* CeY2Cd9 (Immm): r²SCAN (remark: doubtful: it includes the strain energy of another functional's geometry) mixing enthalpy with respect to Fm-3m CeCd3 and Fm-3m YCd3 1.780 meV atom⁻¹